| crystal | space group | system | functional | remark | result |
|---|---|---|---|---|---|
| Mg₂Ge₂Se₃Te₃ | Cm, No. 8 | +2% equibiaxial strain in (001) | rev-vdW-DF2 | - | DOS within ~0.2 eV of EF 0.087 states/eV per atom; E_strain 1.176 meV per atom; ⟨σ∥⟩ (tension positive) 0.072 GPa |
| Zr₂MnIr₂RuAl₂ | P4̄m2, No. 115 | - | DFT-HSE06 | - | DOS within ~0.2 eV of EF 0.238 states/eV per atom; spin polarization near EF -25.73 %; maximum local spin moment 4.388 μ_B |
| magnesium scandium oxide (Mg₂Sc₆O) | Fm3̄m, No. 225 | -2.4% equibiaxial strain in (001) | DFT (LDA) | - | DOS within ~0.2 eV of EF 1.188 states/eV per atom |
| U₂Co₂Ga intermetallic | P4/mbm, No. 127 | - | PBEsol+SOC | doubtful | DOS within ~0.2 eV of EF 1.861 states/eV per atom |
| iron cobalt nickel boride (Fe₂CoNiB₄) | Amm2, No. 38 | +1% equibiaxial strain in (010) | DFT-PBEsol | - | DOS within ~0.2 eV of EF 0.397 states/eV per atom; spin polarization near EF -7.70 %; maximum local spin moment 0.657 μ_B; E_strain 2.203 meV per atom; ⟨σ∥⟩ (tension positive) 4.473 GPa |
| HgSnBi₂ intermetallic | P4/mmm, No. 123 | - | DFT-HSE06 | doubtful | DOS within ~0.2 eV of EF 0.386 states/eV per atom; average vF 10.95 10⁵ m/s |
| calcium tantalum oxide (Ca₂TaO₄) | I4/mmm, No. 139 | - | DFT-HSE06 | - | DOS within ~0.2 eV of EF 0.252 states/eV per atom |
| Fe₃Co intermetallic | P2/m, No. 10 | - | rev-vdW-DF2 | - | DOS within ~0.2 eV of EF 0.721 states/eV per atom; average vF 3.494 10⁵ m/s; spin polarization near EF -10.20 %; maximum local spin moment 2.457 μ_B |
| iron indium gallium boride (Fe₆InGaB) | P6̄, No. 174 | ferromagnetic order | DFT-PBEsol | - | DOS within ~0.2 eV of EF 0.753 states/eV per atom; spin polarization near EF -42.11 %; maximum local spin moment 2.367 μ_B |
| V₃Ru₂ intermetallic | P4/mmm, No. 123 | - | MVS | - | DOS within ~0.2 eV of EF 1.111 states/eV per atom |
| RePd5Sn | P4/mmm | - | DFT-r2SCAN | doubtful: the cells may be in different spin or electronic states, so their differences needn't come from the stated change | DOS within ~0.2 eV of EF 0.908 states/eV per atom |
| Ti₃Co₂Au₃ intermetallic | P6̄2m, No. 189 | - | DFT-r2SCAN | - | DOS within ~0.2 eV of EF 0.693 states/eV per atom |
| Fe₂WCSn | P4/mmm, No. 123 | -2% equibiaxial strain in (001) | DFT-HSE06 | - | DOS within ~0.2 eV of EF 0.330 states/eV per atom; spin polarization near EF -76.13 %; maximum local spin moment 2.358 μ_B |
| iron gallium germanide (Fe₆GaGe) | P6̄m2, No. 187 | -1% equibiaxial strain in (0001) | DFT-r2SCAN | - | DOS within ~0.2 eV of EF 0.548 states/eV per atom; spin polarization near EF -25.12 %; maximum local spin moment 2.587 μ_B; E_strain 2.194 meV per atom; ⟨σ∥⟩ (tension positive) -3.076 GPa |
| europium strontium titanium oxide (EuSrTi₂O₆) | I4̄2m, No. 121 | at 4 gigapascals | PBEsol+SOC | - | DOS within ~0.2 eV of EF 0.814 states/eV per atom; maximum local spin moment 6.383 μ_B; largest magnitude of the atomic orbital moment μL 0.546 μ_B |
| LaHg₂Tl intermetallic | Fm3̄m, No. 225 | - | DFT-PBEsol | doubtful | DOS within ~0.2 eV of EF 0.375 states/eV per atom |
| NbPt intermetallic | P4/nmm, No. 129 | - | MS-B86bl | - | DOS within ~0.2 eV of EF 0.616 states/eV per atom; average vF 4.615 10⁵ m/s |
| CsCl-type TiRu | - | uniaxially strained by -0.5% along [111] | SCAN+rVV10 | - | DOS within ~0.2 eV of EF 0.217 states/eV per atom; average vF 7.035 10⁵ m/s; E_strain 0.197 meV per atom; applied uniaxial stress (σ > 0 for tension) -1.282 GPa |
| CaAuBi intermetallic | P6₃mc, No. 186 | -1.5% equibiaxial strain in (0001) | DFT-HSE06 | - | DOS within ~0.2 eV of EF 0.051 states/eV per atom |
| orthorhombic PdGe | - | at 5 gigapascals | MS2 | - | DOS within ~0.2 eV of EF 0.232 states/eV per atom |
| GeSeTe | - | 2D sheet | HSE12s | - | DOS within ~0.2 eV of EF 0.335 states/eV per atom |
| Ag₂CoAl₃ intermetallic | P3m1, No. 156 | - | DFT-PBEsol | doubtful | DOS within ~0.2 eV of EF 0.544 states/eV per atom |
| Ag₂Al intermetallic | Cmcm, No. 63 | - | OFR2 | - | DOS within ~0.2 eV of EF 0.272 states/eV per atom |
| AuAsSe | P2₁/m, No. 11 | at 1.5 gigapascals | DFT (LDA) | doubtful | DOS within ~0.2 eV of EF 0.378 states/eV per atom |